Simulation summary

Ti2NSb in P63/mmc; PET-OMat-S (machine-learned potential); volume: 14.7 A^3/atom
Zr2SSe2Te in Pm; HSE06+D3(BJ); volume: 24.6 A^3/atom